formula	symmetry	case	theory	remark	average electron effective mass [mₑ]	experiment
HgPb3SSe3	Cm, no. 8	-	DFT (r2SCAN)	-	0.24	-
Li3LaAs2	P-3m1	-	MGGAC	-	0.37	-
Bi2Sc2Sb2S9	Cm, no. 8	-	r2SCAN+D3(BJ)	doubtful	0.85	-
α-rhombohedral B	-	biaxially strained by +0.8% in the (11-20) plane	LMBJ	doubtful	0.68	unstrained B (β-rhombohedral, R-3m): electron mass = 4.5 m_e
Nb2O5	P-1, no. 2	-	r2SCAN+rVV10	-	1.07	Nb2O5 (phase not stated): electron mass = 3 m_e (density-of-states)
InO	Immm	-	HSE12s	-	0.18	-
TaYMg2O6	R3, no. 146	-	hybrid DFT (HSE06)	-	1.71	-
ordered Ca5N2Se0.5S1.5	P1, no. 1	-	DFT (r2SCAN)	-	0.37	-
ZrPb2O2Se2	I4/mmm, no. 139	-	DFT (LDA)	-	0.24	-
C4H3OsO4P	Cc, no. 9	using the C4H3FeO4P cell parameters	AK13	-	4.53	-
Al3InP4S12Se4	P1	on the lattice of Al3GaP4S12Se4	DFT-PBEsol	-	0.70	-
Ti3La4O12	R-3, no. 148	+1.6% biaxial strain in (0001), no Poisson relaxation	DFT (r2SCAN)	-	2.12	-
CrSnInCl6	P3, no. 143	-	N12	-	2.02	-
YScGaN3	Imm2	at 7.5 GPa	DFT (LDA)	-	0.33	-
Al2B2P3Sb	R3m, no. 160	-	DFT (r2SCAN)	-	0.36	-
Sr2TeSe2	I4/mmm, no. 139	at 2 GPa	DFT (r2SCAN)	-	0.31	-